[revPBE] LiCrNbO4 (space group Imma): net spin moment = 0.37 μB per atom
[DFT-PBE] Hf3ZrN2 (space group Amm2), -3% biaxial strain in the (001) plane: cell volume per atom = 15.1 Å³ per atom
[SevenNet-l3i5 (machine-learned potential)] ordered InP0.5Sb0.5 (space group P-4m2): formation energy per atom = -0.16 eV atom⁻¹
[DFT-PBEsol] Ba3ZrTi2Se9 (space group P4mm), +1.2% equibiaxial strain in (100): cell volume per atom = 26.3 Å³ per atom